First-principles data

Q: What does r²SCAN+rVV10 give for the reaction O-H* + Al(iBu)3 → O-Al(iBu)2* + isobutane (first ligand exchange) on α-cristobalite SiO2(101) with 4.9 single silanols per nm² (1.63 nm² cell) (remark: this method missed its lab check on barriers)?
A: The E_act (adsorbed reactants → TS) is 0.51 eV, the ΔETS (vs. separated reactants) is -0.96 eV, the Ea,rev (from adsorbed products) is 2.02 eV and the overall activation energy (maximum energy increase from any state to any later state, including desorption) is 0.51 eV.